Compound; Symmetry; Case; Theory; Remark; Mean density of states in a window of roughly ±0.4 eV centred on E_F [states/eV per atom]
NbSiC2; P63mc; neutral O interstitial, 32-atom cell; DFT-r2SCAN; -; 0.336
Hf2Ti3CN4; R3m; -; revPBE; -; 0.355
Ag; Fm-3m; -; DFT (LDA); doubtful: the k-mesh, or the interpolation on it, may be too coarse; 0.317
CsTeSeO6; Imma; -; DFT-PBEsol; -; 0.092